{"compound": "CaYSeS", "space_group": "R3m", "method": "PBEsol", "density of states within about 0.2 eV of the Fermi energy [states/eV per atom]": 0.343, "average v_F [10⁵ m/s]": 6.379, "polycrystalline shear modulus in the Voigt-Reuss-Hill approximation [GPa]": 46.97, "isotropic Young's modulus in the Voigt–Reuss–Hill (VRH) scheme [GPa]": 116.2, "C11 [GPa]": 134.1, "C12 [GPa]": 35.67}